Calculated properties

DFT-PBE gives AgIn3 [P4/mmm] an avg. Fermi velocity vF of 9.742 10⁵ m/s, a Drude plasma energy ħω_p averaged over directions of 8.011 eV, an unscreened plasma energy in the basal plane of 8.486 eV, an unscreened plasma frequency along c of 6.962 eV, a ρ × λ (directional average) of 9.751 10⁻¹⁶ Ω m² and an in-plane ρλ product of 8.897 10⁻¹⁶ Ω m².

DFT-PBE gives ZrAl2Pb [Pmm2, orthorhombic] (cell parameters taken from ZrAl2Sn) (remark: doubtful) an avg. Fermi velocity vF of 4.839 10⁵ m/s.